First-principles data

We ran PW6B95-D3(BJ)//ωB97X-D3(BJ) on the reactant complex of the gas-phase abstraction Rh(acac)(cod) + H → Rh(cyclo[CH2CH2CHCHCH2CHCHCH])(acac) + H2 (doublet; acac: acetylacetonate, cod: 1,5-cyclooctadiene) (remark: not checked against measurements) and found that its enthalpy at 298 K relative to the separated reactants is -94.8 kJ/mol.

We ran DFT (PBEsol) on the Σ3 (112) symmetric tilt grain boundary about the [1-10] axis in CsCl-type RuAl, with Sn substituting for Al (GB solute coverage = 1.15 atoms nm⁻²) (remark: not checked against measurements) and found that its segregation energy from the same sort of site in bulk RuAl (negative if bound) (most stable site) is -0.11 eV.

When B substituting for Si at the tetragonal WSi2(110)/Ta-terminated WC-type TaN(0001) coincidence interface (one solute per 0.71 nm² of interface, lattice-matched at 4:9 surface cells with a 0.2° twist, mismatch strain of 3.1% and 2.3% taken up by TaN) is calculated with DFT (PBEsol) (remark: the same calculation in r2SCAN missed its lab check; an idealized interface, with no sites tried inside the TaN; the conductor would break within itself first), the Rice-Wang change in the work of separation per solute atom (negative if embrittling) (solute on the TaN fracture surface) is 0.89 eV.

When gaseous GaMe3(NCMe)⁻ (doublet, anion of: (acetonitrile)trimethylgallium) is calculated with ωB97X-D3(BJ), the Hirshfeld charge on the Ga atom is 0.41 e, the Hirshfeld charge on each methyl ligand is -0.31 e, the Hirshfeld charge on the acetonitrile ligand is -0.48 e, the Hirshfeld spin population on the Ga atom is 0.05, the Hirshfeld spin population on each methyl ligand is 0.01 and the Hirshfeld spin population on the acetonitrile ligand is 0.93.

When the reaction Hf(NMe2)4 → Hf(NMe2)3* + NMe2* (Hf(NMe2)4 = tetrakis(dimethylamido)hafnium) at a full inhibitor layer of 2,2,6,6-tetramethyl-3,5-heptanedione (enol) (bound by Hthd → C11H19O2* + ½ H2; 1.3 per nm²) on bare W(110) slab (at a gas pressure of 10 Pa, in a 1.48 nm² simulation cell) is calculated with transition-state theory on rev-vdW-DF2//r²SCAN+rVV10 (remark: not checked against measurements; with estimated vibrations), the log10 of the rate constant of the reaction from the adsorbed state in s⁻¹ (250 °C) is -7.6.

When the point defect Ti_Ge in cristobalite-like germanium diselenide [I-42d] (Δμi = 0 for all elements, relative to the elemental phases) is calculated with rev-vdW-DF2 with HSE06 band edges (remark: not checked against measurements), the formation energy with Fermi level in mid gap is -1.76 eV and the most stable charge with Fermi level in mid gap is 0.00 e.

When gaseous CrCl4 is calculated with PBE0-D3(BJ), the dipole moment is 0.00 D, the HOMO energy is -8.91 eV, the calculated HOMO-LUMO gap is 4.27 eV, the zero-point energy is 15.1 kJ/mol, the standard entropy at 298 K is 360 J/(mol K) and the harmonic wavenumber of the strongest infrared band is 500 cm-1.

When a Hf atom (in Cl2Hf; bonded to 2 Cl, and to 3 Si of the surface) of reacted HfCl4 (split into Cl2Hf (on Si) and 2 × Cl (on Si)) on bare Si(100) in the p(2×2) buckled-dimer reconstruction (surface coverage 0.85 nm⁻²) is calculated with r²SCAN on r²SCAN+rVV10 geometries (remark: other products may be lower; less sure, as electrons probably drifted into a level that the hole pulls down), the Bader charge of Hf (with the core hole, counting its charge) is 1.54 e and the adsorbate's gain of Bader electrons with the core hole (which overstates the charge transfer) is 0.96.

We ran optB88-vdW//r²SCAN+rVV10 on Mo(CO)6 adsorbed on a full inhibitor layer of acetic acid (bound by AcOH + OH* → C2H3O2* + H2O; 3.4 per nm²), less one molecule per cell, on amorphous SiO2 with 4.1 OH per nm² (1.45 nm² cell) (remark: not checked against measurements; one patch of a glass that a learned potential made; the slab has a lower form) and found that its molecular adsorption energy (negative if bound) is -0.78 eV.

We ran DFT (LDA) on Y-doped wurtzite GaN with Y on 8.33% of cation sites ((0001) epitaxial film, 0% biaxial strain, alloy modeled by one Ga44Y4N48 SQS, polarization reversal of 48 formula units along the lowest path found without constraints) (remark: not checked against measurements) and found that its switching barrier is 102.9 meV per formula unit.

When an O atom (bonded to 2 In and 2 Zn at 1.95 to 2.50 Å) in amorphous InGaZnO4 (cooled at 270 K/ps) (defect-free, quenched sample 8) is calculated with HSE06 on r²SCAN geometries (remark: such values missed their lab check; a learned potential made the glass), the quadrupole coupling C_Q of ¹⁷O is 2.26 MHz.

We ran rev-vdW-DF2//r²SCAN+rVV10 on OH adsorbed on β-Si3N4(0001) with 6.0 OH and 6.0 NH per nm² (coverage 0.67 per nm², reacted: OH2 (with H from the surface, unbound)) (remark: not checked against measurements; the surface is metastable, as it has a lower form; other products may be lower) and found that its reactive adsorption energy from the gas (negative if exothermic) is -1.60 eV.

When the point defect H_i in ZB gallium arsenide (charge +1, C3v symmetry, local vibrational mode: the 2nd highest of 2, a bend or wag of H across its bonds to As and Ga, 2-fold degenerate) is calculated with DFT (r2SCAN) (remark: less sure, as it changed much in a smaller cell), the share of the mode's kinetic energy (on the defect's H) is 0.82, the share of the mode's kinetic energy (on an As 1.53 Å from the defect's H) is 0.05 and the share of the mode's kinetic energy (on a Ga 1.84 Å from the defect's H) is 0.03.

When H2O adsorbed on a full inhibitor layer of butanethiol (bound by BuSH → C4H9S* + ½ H2; 5.7 per nm²) on bare Ru(0001) slab (cell footprint 1.57 nm²) is calculated with rev-vdW-DF2//r²SCAN+rVV10 (remark: r2SCAN+rVV10 missed its lab check on layers' densities and losses), the molecular adsorption energy (negative if bound) is -0.02 eV.

We ran RPBE//rev-vdW-DF2 on tantalum dioxide [I4_1/a] (remark: not checked against measurements) and found that its formation energy is -2.39 eV per atom.

When the aqueous equilibrium [Ge(C2H4NO2)(OH)4]⁻ + H2O ⇌ [Ge(C2H4NO2)(OH)5]²⁻ + H⁺ (ligand, in any protonation state: glycinate) is calculated with ωB97M-V/SMD//B3LYP-D4 with 12 explicit outer waters (remark: this method missed its lab check; the method's mean absolute error on like measurements is 1.6 log units), the pKa at 25 °C is 14.8 and the standard Gibbs energy of reaction at 25 °C is 84.2 kJ/mol.

When a single Ru adatom on Ta(110) covered by one pseudomorphic W layer is calculated with RPBE (remark: not checked against measurements; the added element's arrangement is assumed), the hopping diffusion barrier in the easiest direction is 0.779 eV.

When the reaction O-H* + RuCpEt(CO)2 → O-RuEt(CO)2* + CpH (RuCpEt(CO)2 = dicarbonyl(cyclopentadienyl)(ethyl)ruthenium) on Cu2O(100) with 5.6 bridging OH/nm² (model of native copper oxide) (at a gas pressure of 10 Pa, in a 1.43 nm² simulation cell) is calculated with transition-state theory on optB88-vdW//r²SCAN+rVV10 (remark: r2SCAN+rVV10 missed its lab check on sticking probabilities; a higher saddle may lie on the way), the Arrhenius activation energy of the reaction from the adsorbed state (250 °C) is 1.26 eV, the log10 of the rate constant of the reaction from the adsorbed state in s⁻¹ (250 °C) is -0.2, the log10 of the reverse rate constant in s⁻¹ (250 °C) is 10.9 and the log10 of the reaction probability per collision (250 °C) is -10.7.

We ran ωB97X-D3(BJ) on gaseous Ge(dmamp) (name: (1-dimethylamino-2-methyl-2-propoxo)germanium) and found that its Hirshfeld charge on the Ge atom is 0.01 e, its Hirshfeld charge on the 1-dimethylamino-2-methyl-2-propoxo ligand is -0.01 e, its Hirshfeld spin population on the Ge atom is 0.81 and its Hirshfeld spin population on the 1-dimethylamino-2-methyl-2-propoxo ligand is 0.20.

When a Zn atom (bonded to 4 O; 3.07 Å from the defect) at interstitial H (charge -1; as H on metal; nearest metals Zn at 1.7 Å, Zn at 1.7 Å, Zn at 2.4 Å, Zn at 3.1 Å and In at 3.1 Å) in a-In–Ga–Zn–O with cation ratio In:Ga:Zn = 1:3:2 is calculated with HSE06 on r²SCAN geometries (remark: such values missed their lab check; a learned potential made the glass; usually not the lowest form at this charge), the quadrupole coupling C_Q of ⁶⁷Zn is 20.5 MHz.

We ran ωB97M-V//ωB97X-D3(BJ) on the gas-phase dissociation TiCl3(NMe2)⁺ → TiCl2(NMe2) + Cl⁺ (remark: not checked against measurements) and found that its dissociation energy at 0 K is 8.18 eV.

When the V_Ti-H_i associate in anatase titanium dioxide [I4_1/amd] (charge state -3) is calculated with DFT (r2SCAN) (remark: such values missed their lab check, which had only other elements), the initial-state Ti 2p binding-energy shift from the perfect crystal (one atom 4.1 Å from the defect's centre) is -0.58 eV and the initial-state Ti 2p binding-energy shift from the perfect crystal (one atom 4.3 Å from the defect's centre) is -0.56 eV.

When the reaction MoHCp(CO)3* → MoCp(CO)3* + H* on Mo(110) is calculated with r²SCAN+rVV10//rev-vdW-DF2 (remark: this method puts whole depositions too far uphill), the reaction energy (each species adsorbed separately) is -1.20 eV.

When gaseous Co(NMe2)⁺ (quartet, cation of: (dimethylamido)cobalt) is calculated with ωB97X-D3(BJ), the Hirshfeld charge on the Co atom is 0.71 e, the Hirshfeld charge on the dimethylamido ligand is 0.29 e, the Hirshfeld spin population on the Co atom is 2.25 and the Hirshfeld spin population on the dimethylamido ligand is 0.75.

We ran r²SCAN+rVV10 on polar orthorhombic (Pca21) ZrO2 with Sc on 3.12% of the cation sites and Nb on 3.12% of the cation sites (zero pressure, one Zr30ScNbO64 SQS) (remark: not checked against measurements) and found that its calculated band gap (counting any defect levels) is 3.56 eV.

When a Si atom (bonded to 4 O at 1.60 to 1.63 Å; bonded to the added O; 2.2 Å into the amorphous SiO2 from the interface) at an N dangling bond (backed by two Si) with O in place of the N (charge 0; 1.9 Å into the amorphous SiO2 from the interface) in a stack of model of the nitrided Si(001)–SiO2 interface is calculated with HSE06 ΔSCF (remark: atoms' shifts narrowly missed their lab check; one small model of the interface; the frozen core made Si's shifts 12% too large in test molecules; includes this model's interface dipole), the core-level Si 2p binding-energy shift (relative to the mean line inside the Si without the defect) is 3.86 eV.

When an adatom of W on the S face of free-standing Janus 2H-WSSe monolayer is calculated with hybrid DFT (HSE06) (remark: the same atoms are lower as another defect; not checked against measurements), the binding energy of the free neutral atom to the sheet (positive if bound) is 1.44 eV.

We ran r²SCAN-D4//ωB97X-D3(BJ) on gaseous FeCp(SiH3)(CO)2 (name: dicarbonyl(cyclopentadienyl)(silyl)iron) (remark: not checked against measurements) and found that its vertical ionization energy is 8.12 eV, its adiabatic electron affinity is 0.70 eV and its anion vertical detachment energy is 1.15 eV.

We ran HSE06 + Boltzmann transport with a constant mean free path on Pd2Sb [Cmc21] (r2SCAN structure, axes a < c < b) (remark: the same calculation in r2SCAN missed its lab check; a component's sign depends on the scattering that is assumed) and found that its ordinary weak-field Hall coefficient at 295 K (negative if electron-like) (field along a) is -13.4 ×10⁻¹⁰ m³/C, its ordinary weak-field Hall coefficient at 295 K (negative if electron-like) (field along b) is 5.12 ×10⁻¹⁰ m³/C, its ordinary weak-field Hall coefficient at 295 K (negative if electron-like) (field along c) is 0.135 ×10⁻¹⁰ m³/C and its ordinary weak-field Hall coefficient at 295 K (negative if electron-like) (averaged over directions) is -2.71 ×10⁻¹⁰ m³/C.

When Si-Si bond cleavage in SiH2(OH)-SiH3 (a cluster model of silicon) by HF2⁻ in aqueous solution (3 additional explicit water molecules, 1 M etchant, associative mechanism) is calculated with ωB97M-V/SMD//B3LYP-D4 (remark: this method missed its lab check), the gas-phase electronic part of the Gibbs energy barrier at 25 °C is -73.5 kJ/mol, the continuum solvation part of the Gibbs energy barrier at 25 °C is 75.3 kJ/mol, the zero-point part of the Gibbs energy barrier at 25 °C is 7.9 kJ/mol, the thermal enthalpy part of the Gibbs energy barrier at 25 °C is -0.6 kJ/mol and the entropic (-TΔS) part of the Gibbs energy barrier at 25 °C is 51.0 kJ/mol.

We ran DFT (r2SCAN) on carbon substituted for silicon at the coincidence interface between silicon-terminated CoSi2(111) and ruthenium (0001) (solute replaces Si, solute–interface distance 0.3 Å, concentration 1 atom per 0.86 nm², surface meshes matched 7:13, azimuthal rotation 5.2°, epitaxial strains in Ru of 2% and 2%) (remark: not checked against measurements; an idealized interface, with no sites tried inside the Ru; the solute relaxes over 1 Å off that site) and found that its segregation energy from a substitutional site in bulk CoSi2 (negative if bound) is -1.28 eV.

We ran r²SCAN + transition-state theory with a kT/h prefactor on an O vacancy near the interface of amorphous SiO2 on amorphous InGaZnO4 (model 2) (5.4 Å into the amorphous SiO2 from interface 1, total charge 0, reaction: Si-Si + H2O → Si-OH + H-Si) (remark: one path at one site in one model; may include a change elsewhere in the stack; not checked against measurements) and found that its log10 of the zero-point-corrected forward rate per second (at 125 °C) is -15.7, its log10 of the zero-point-corrected forward rate per second (at 400 °C) is -3.8, its log10 of the zero-point-corrected reverse rate per second (at 125 °C) is -17.1 and its log10 of the zero-point-corrected reverse rate per second (at 400 °C) is -4.6.